{"formula": "N on O's site with added H near the interface of amorphous Al2O3 on ZnO(11-20)", "case": "2.3 Å into the ZnO from interface 1", "xc": "HSE06 hybrid DFT", "remark": "one site in one model; not checked against measurements", "energy to release H into an interstitial site 5.5 Å into ZnO, Fermi level mid-gap in ZnO [eV]": 1.13, "binding energy (positive if bound) relative to interstitial H 5.5 Å into the ZnO, Fermi level at the CBM of ZnO [eV]": 1.74}